compound; space group; system; functional; result
SnGeO4; Cc; on the lattice of SnSiO4; DFT-PBE; "mean nearest-neighbour (NN) spacing 1.817 Å; mean distance d_avg of the 4 nearest atoms from the Ge site 1.755 Å"
Ta2Nb3CN4; Amm2; -; PET-OMat-S (machine-learned potential); "VRH shear modulus G 201.4 GPa; VRH-averaged elastic modulus E 497.9 GPa; Poisson's ratio ν_H in the Hill approximation 0.236; longitudinal sound speed in the polycrystalline material 7.437 km s⁻¹; transverse wave speed c_T in a polycrystalline solid 4.371 km s⁻¹; Debye temperature (elastic) 645.4 K"